Calculated properties

B3LYP-D4/C-PCM gives the first transition state for Al–Sb bond cleavage in AlCl₂(H₂O)-SbH₂ (AlSb cluster model) by H₃PO₄ in water (3 further explicit waters, etchant at 1 mol/L, a path on which the metal first binds the new group; at this point: Al-O forms and H transfer) a length of the Al–Sb bond to the leaving group of 2.679 Å, a magnitude of the unstable-mode frequency of 472 cm-1, a forming Al–O bond distance of 2.216 Å and a ∠(forming bond, bond to LG) of 82 degrees.
B3LYP-D4/C-PCM gives the first transition state for Al–Sb bond cleavage in AlCl₂(H₂O)-SbH₂ (AlSb cluster model) by HBr in water (3 further explicit waters, etchant at 1 mol/L, its parts already together, direct path with no adduct; at this point: H transfer) a length of the Al–Sb bond to the leaving group of 2.656 Å and a magnitude of the unstable-mode frequency of 1010 cm-1.